DFT results

When Bi₂FeAlO₆ (space group R3) is calculated with PBE, the mean atomic volume is 12.3 Å3/atom.